- IrCl2⁻ + OH channel of dissociative attachment to IrCl2(OH) in the gas phase: B2GP-PLYP-D3(BJ)//ωB97X-D3(BJ) (remark: not checked against measurements; a ground state's spin is unsure) thermochemical onset at 0 K -0.37 eV
- gas-phase reaction SiCl2(NMe3) → SiCl2 + NMe3: a collision-limit estimate on r²SCAN-D4//PBE0-D3(BJ) (remark: not checked against measurements) log10(k∞,max/s⁻¹) at 200 °C 5.8, log10(k∞,max/s⁻¹) at 300 °C 8.0, log10(k∞,max/s⁻¹) at 400 °C 9.5
- surface-hydroxylated m-HfO$_{2}$($\bar{1}$11) (2.3 OH_t and 2.3 OH_br per nm²), O atom (in CH3O3S; bonded to S) of reacted MeSO3H (split into CH3O3S (on Hf) and H (on O)), surface coverage 0.76 nm⁻²: r²SCAN on r²SCAN+rVV10 geometries (remark: other products may be lower) net Bader charge of the oxygen atom in the ground state -1.35 e, net Bader charge of the core-ionized oxygen atom, core-hole charge included -0.74 e, change in adsorbate Bader electron population from the ground state to the core-hole state (overestimates electron transfer) 0.14
- alpha-Al$_{2}$O$_{3}$, substitutional potassium on the aluminum site: DD-RSH-CAM highest stable charge state 3 e, minimum stable charge state -2 e
- reaction Ru(EtCp)(dmpd)* → Ru(EtCp)* + dmpd* on Ru(0001) precovered with 5.0 O per nm², 1.59 nm² cell, dmpd: 2,4-dimethylpentadienyl: harmonic transition-state theory on rev-vdW-DF2 (remark: this method missed its lab check on clean surfaces' barriers; the barrier may be too high, as the path starts above the reactants' lowest state; the path may rise further; only an estimate, as no saddle converged; may be too fast, as any rise to the separated fragments isn't counted) log10 of the forward rate constant in s⁻¹ at 200 °C -7.2, log10 of the forward rate constant in s⁻¹ at 300 °C -3.9, log10 of the forward rate constant in s⁻¹ at 400 °C -1.6, decadic logarithm of the reactive sticking coefficient at 300 °C in the absence of blocking by the layer -8.1
- clean RuAl(110) with adsorbed BCl$_{3}$, molecular adsorbate, areal density 1.00 nm⁻²: r²SCAN+rVV10 (remark: at best metastable, as a reacted form is lower in r2SCAN+rVV10) shortest bond from adsorbate Cl to surface Ru 2.55 Å, largest change in B-Cl bond length on adsorption 0.013 Å
- amorphous indium-zinc oxide (5:1 In:Zn), O atom (bonded to 4 In; 3.99 Å from the defect) at interstitial H (charge -1; as H on metal; nearest metals Zn at 1.6 Å, In at 1.9 Å, In at 2.9 Å, Zn at 3.1 Å and In at 3.5 Å): LAK on r²SCAN geometries (remark: such values missed their lab check; a learned potential made the glass; usually not the lowest form at this charge) ¹⁷O quadrupolar coupling constant C_Q -1.33 MHz
- cleavage of the B–O bond by aqueous OH⁻ in the B(OH)$_{2}$-OB(OH)$_{2}$ cluster model of B$_{2}$O$_{3}$, with 3 extra explicit water molecules and 1 M etchant, via an associative route: ωB97M-V/SMD//B3LYP-D4 (remark: this method missed its lab check) relative electronic energy of the pre-reactive complex (separated reactants set to zero) -82.3 kJ/mol, TS1 electronic energy relative to infinitely separated reactants (B-O bond forming, H transferring) -43.2 kJ/mol, electronic energy of the intermediate adduct with respect to the isolated reactants -104.6 kJ/mol, ΔE$_{elec}$ of the B–O bond-breaking transition state TS2 vs. separated reactants -55.8 kJ/mol, E$_{elec}$(PC) rel. to isolated reactants -88.3 kJ/mol
- amorphous gallium-zinc oxide (1:5 Ga:Zn), Zn atom (with a share of the trapped electrons; neighbours O at 1.92, 2.01 and 2.16 Å; nearest metal Ga at 2.39 Å; 2.51 Å from the defect) at interstitial H (charge -1; as a hydroxyl; nearest metals Ga at 2.4 Å, Zn at 2.5 Å, Zn at 2.5 Å, Zn at 2.6 Å and Zn at 3.0 Å): r²SCAN (remark: a learned potential made the glass; it may ionize in a larger cell; metals trap two of the electrons, and in HSE06 such forms are almost never as stable as charge +1; includes a lasting rearrangement of the glass) Δn$_{s}$ in the atomic sphere relative to the same atom without the defect 0.08
- tantalum nitride TaN (P$\bar{6}$m2), WC prototype, fully relaxed shear in the (0001)[2$\bar{1}$$\bar{1}$0] slip system: r²SCAN (remark: not checked against measurements; in r2SCAN an instability sets in before the peak) shear strain (engineering) at peak stress 24.5 %
- iPrOH adsorbed on α-cristobalite SiO2(101) with 2.4 OSiMe3 and 2.4 OH per nm², coverage 0.61 per nm², intact: r²SCAN+rVV10 (remark: not checked against measurements; one of several forms of this termination) adsorption energy (negative if bound) -0.83 eV
- Si$_{3}$H$_{8}$* → SiH$_{3}$SiHSiH$_{3}$* + H* step on the Ni-terminated δ-Ni$_{2}$Si(100) slab (axes b < a < c): RPBE//rev-vdW-DF2 (remark: not checked against measurements; an adsorbate has partly split; a bond is so stretched that an adsorbate may be little more than its pieces) ΔE$_{rxn}$ (species adsorbed separately) -0.66 eV